DFT results

Hg2Cu3S3Te2 (space group R3m)
functional: HSE06
density of states within about 0.2 eV of the Fermi level: 0.465 states/eV per atom

TiAuIn (space group P63/mmc)
functional: r2SCAN
density of states within about 0.2 eV of the Fermi level: 0.862 states/eV per atom
resistivity times mean free path, ρλ (mean over directions): 10.51 10⁻¹⁶ Ω m²
resistivity times mean free path, ρλ (in the basal plane): 22.43 10⁻¹⁶ Ω m²
resistivity times mean free path, ρλ (along c): 5.094 10⁻¹⁶ Ω m²

ZrRuN (space group P4/nmm)
functional: r2SCAN-L
density of states within about 0.2 eV of the Fermi level: 0.698 states/eV per atom

ZrTiPt (space group P4/nmm)
functional: MS1
density of states within about 0.2 eV of the Fermi level: 0.583 states/eV per atom

Ta4Pt3 (space group P6/mmm), on the lattice of Ta4Co3
functional: HSE12s+SOC
remark: doubtful
density of states within about 0.2 eV of the Fermi level: 0.342 states/eV per atom

C15 NbCr2 (space group Fd-3m), +2.4% uniaxial strain parallel to [110]
functional: PBEsol
density of states within about 0.2 eV of the Fermi level: 1.146 states/eV per atom
energy relative to the unstrained cell: 4.550 meV/atom
uniaxial stress, positive in tension: 4.592 GPa

ZrTaNb (space group I4mm), in the unit cell of TiTaNb
functional: LDA (VWN)
density of states within about 0.2 eV of the Fermi level: 1.484 states/eV per atom
mean Fermi velocity: 3.787 10⁵ m/s

SrZnSn (space group P63/mmc)
functional: HSE06
density of states within about 0.2 eV of the Fermi level: 0.139 states/eV per atom
shear modulus (Hill average): 32.80 GPa
Young's modulus (Hill average): 77.59 GPa
Poisson's ratio (Hill average): 0.183
longitudinal speed of sound in a polycrystal: 4.001 km/s
transverse speed of sound in a polycrystal: 2.493 km/s

HfPt2Si2 (space group I4/mmm)
functional: r2SCAN
density of states within about 0.2 eV of the Fermi level: 0.547 states/eV per atom

MgAuGa (space group F-43m)
functional: MS2
density of states within about 0.2 eV of the Fermi level: 0.381 states/eV per atom
mean Fermi velocity: 10.51 10⁵ m/s

IrRh2 (space group P-3m1)
functional: PBEsol
density of states within about 0.2 eV of the Fermi level: 1.139 states/eV per atom
mean Fermi velocity: 5.490 10⁵ m/s
Drude plasma energy (mean over directions): 9.472 eV
Drude plasma energy (in the basal plane): 9.687 eV
Drude plasma energy (along c): 9.028 eV
resistivity times mean free path, ρλ (mean over directions): 3.799 10⁻¹⁶ Ω m²

ZrFe4Pd (space group F-43m)
functional: PBEsol+SOC
density of states within about 0.2 eV of the Fermi level: 1.012 states/eV per atom
largest spin moment on one atom: 2.180 μB
largest orbital moment on one atom, in size: 0.055 μB

Ga3AlAsSb3 (space group P3m1)
functional: HSE06
density of states within about 0.2 eV of the Fermi level: 0.018 states/eV per atom
shear modulus (Hill average): 35.32 GPa
Young's modulus (Hill average): 87.82 GPa
elastic constant C11: 107.1 GPa
elastic constant C12: 35.59 GPa
elastic constant C13: 24.89 GPa

Y3CoAl3Sn2 (space group P-62m)
functional: HSE06
density of states within about 0.2 eV of the Fermi level: 0.211 states/eV per atom
shear modulus (Hill average): 62.21 GPa
Young's modulus (Hill average): 149.8 GPa
elastic constant C11: 143.3 GPa
elastic constant C12: 46.30 GPa
elastic constant C13: 53.77 GPa

As2Te2Se (space group P21/m)
functional: r2SCAN
remark: doubtful
density of states within about 0.2 eV of the Fermi level: 0.247 states/eV per atom

CaMgPd2Si2 (space group P-3m1)
functional: WC
density of states within about 0.2 eV of the Fermi level: 0.412 states/eV per atom

PdCoO2 delafossite
functional: LDA+U
density of states within about 0.2 eV of the Fermi level: 0.117 states/eV per atom

rock-salt scandium nitride (space group Fm-3m), (110) biaxial strain, ε = -1.5%
functional: OFR2
density of states within about 0.2 eV of the Fermi level: 0.017 states/eV per atom
energy relative to the unstrained cell: 8.484 meV/atom
mean in-plane stress, positive in tension: -7.806 GPa

Ag4Al3 (space group Immm), under biaxial strain of +2% in the (001) plane, other dimensions fixed
functional: BEEF-vdW
density of states within about 0.2 eV of the Fermi level: 0.297 states/eV per atom
energy relative to the unstrained cell: 7.423 meV/atom
mean in-plane stress, positive in tension: 3.298 GPa

V2Fe (space group P-3m1), at p = 2.5 GPa
functional: PBEsol
density of states within about 0.2 eV of the Fermi level: 0.584 states/eV per atom

Ti3ZnGa3Ge2 (space group P-62m), in the unit cell of Sc3ZnGa3Ge2
functional: PBEsol
density of states within about 0.2 eV of the Fermi level: 0.807 states/eV per atom

MgYAu2Hg2 (space group P-3m1), in the unit cell of MgYAu2Zn2
functional: r2SCAN
density of states within about 0.2 eV of the Fermi level: 0.384 states/eV per atom

CaNi3ZnAl (space group P2/m), -1% uniaxial strain along [100]
functional: r2SCAN+rVV10
density of states within about 0.2 eV of the Fermi level: 0.534 states/eV per atom
energy relative to the unstrained cell: 0.686 meV/atom
uniaxial stress, positive in tension: -1.486 GPa

YTiAl (space group P4/nmm)
functional: HSE12s+SOC
density of states within about 0.2 eV of the Fermi level: 0.782 states/eV per atom